Crystal, Symmetry, System, Functional, Remark, Result
bare (0001) face of ruthenium, -, "reaction [C4H9N]H* + Ru(EtCp)2 → [C4H9N]Ru(EtCp)* + EtCpH (Ru(EtCp)2 = bis(ethylcyclopentadienyl)ruthenium) at a full inhibitor layer of butylamine (bound by BuNH2 → C4H10N* + ½ H2; 2.5 per nm²), 1.57 nm² slab cell, gas phase at 10 Pa", transition-state theory on rev-vdW-DF2//r2SCAN+rVV10, not checked against measurements; an unconfirmed saddle; with estimated vibrations, log10 of the rate constant from the adsorbed state in s⁻¹ at 250 °C -10.9
reaction Mo(Cp)* + O* → Mo(cyclo[CCHCHCHCH])* + OH* on Mo(321), -, -, rev-vdW-DF2, this method puts whole depositions too far uphill, "energy change of the surface reaction, each species adsorbed on its own 0.26 eV"
YAuGe, #186, r2SCAN-optimized geometry, HSE06, "its Fermi surface is small, so slight doping could change this greatly", G/A (ballistic) across (0001) 0.0309 ×10¹⁵ S/m²; G/A (ballistic) across (101̄0) 0.0538 ×10¹⁵ S/m²; G/A (ballistic) across (112̄0) 0.0551 ×10¹⁵ S/m²; G/A (ballistic) across (101̄1) 0.0502 ×10¹⁵ S/m²
4H-silicon carbide, -, "(B_C–B_C) defect complex, lowest-energy configuration for each charge state", HSE06, not checked against measurements, "change in charged-state formation energy at E_F = VBM, q = +1, hydrostatic ΔV/V = -1.5% 184 meV; change in charged-state formation energy at E_F = VBM, q = +1, hydrostatic ΔV/V = +1.5% -185 meV; E_form(ε_biax = -2%) − E_form(ε_biax = 0), (001) plane, q = +1, E_F = E_V 164 meV; formation energy at +1% strain under [100] uniaxial stress relative to the unstrained crystal, charge state +1, energetically most favourable orientation, Fermi level at the valence band maximum -57 meV"